hexagonal SeS$_{2}$ (selenium disulfide) [P6$_{3}$/mmc, hexagonal] was studied in PET-OMat-S (machine-learned potential) (remark: doubtful: it includes the strain energy of another functional's geometry), where its ΔE$_{f}$ equals 0.6 eV atom⁻¹. Within optB86b-vdW, AlTaNi2 [P4/mmm] (remark: doubtful: it includes the strain energy of another functional's geometry) is found to have a ΔE$_{f}$ of -0.4 eV atom⁻¹. tetragonal SnIn$_{2}$Se$_{2}$Te$_{2}$ [I$\bar{4}$m2, tetragonal] was studied in DFT (PBEsol), where its ΔE$_{f}$ equals -0.2 eV atom⁻¹. Within DFT (PBEsol), monoclinic SrGaTaO$_{5}$ [C2/c, monoclinic] is found to have a ΔE$_{f}$ of -2.8 eV atom⁻¹.